Computed values

- α-cristobalite SiO2(101) with 4.9 single silanols per nm², etch step (*O)3TiF + HF(g) + H2O(g) → (*O)2TiF2···*OH + H2O(g) (HF adding across the Ti-O back bond, with H2O as the proton's relay; Ti in place of the reacting Si atom), 1.63 nm² cell: r2SCAN+rVV10 (remark: this method missed its lab check on barriers) transition-state energy (relative to the separated reactants) -1.43 eV, reverse barrier (from the adsorbed products) 0.15 eV